Calculated properties

amorphous InGaZnO4, O atom (bonded to 3 In and 1 Zn at 2.13 to 2.18 Å), defect-free, quenched sample 1
functional: HSE06 on r²SCAN geometries
remark: such values missed their lab check; a learned potential made the glass
quadrupole coupling C_Q of ¹⁷O: 2.70 MHz